Computed values

compound & case & method & remark & result \\
\hline
H-saturated Si(100)-(2×1) dimer surface, one H per dimer atom & reaction Si-H* + BCl3 → Si-BCl2* + HCl (ligand exchange on a hydrogen-ended surface), surface supercell of 1.18 nm² & transition-state theory on HSE06-D3(BJ)//r2SCAN+rVV10 & not checked against measurements & log₁₀ of the first-order rate constant for reaction from the adsorbed state, in s⁻¹, at 300 °C 0.0; log₁₀ of the first-order rate constant for reaction from the adsorbed state, in s⁻¹, at 400 °C 1.8 \\
α-cristobalite SiO2(101) with 4.9 single silanols per nm² & reaction O-Zr(NMe2)3* → O-Zr(NMe2)(NMeCH2)* + HNMe2 (hydrogen transfer between ligands; following O-H* + Zr(NMe2)4 → O-Zr(NMe2)3* + HNMe2; the grafted Zr is bonded to one O and one OH of the surface), 1.63 nm² cell & transition-state theory on r2SCAN+rVV10 & not checked against measurements; a lower path may exist & log10(k/s⁻¹) at 100 °C -4.0; log10(k/s⁻¹) at 200 °C -0.6; log10(k/s⁻¹) at 300 °C 1.7; log10(k/s⁻¹) at 400 °C 3.3 \\
otherwise H-covered Si(001)-2×1, with its top three layers of Ge & reaction Cl* + H* → HCl(g) (recombinative desorption) at the two atoms of one dimer (Ge-Cl and Ge-H), surface supercell of 2.36 nm² & transition-state theory on HSE06-D3(BJ)//r2SCAN+rVV10 & r2SCAN+rVV10 missed its lab check on barriers; the products lie above the transition state & log10(k/s⁻¹) at 400 °C 0.0; log10(k/s⁻¹) at 600 °C 3.0; log10(k/s⁻¹) at 800 °C 4.9; log10(k/s⁻¹) at 1000 °C 6.2 \\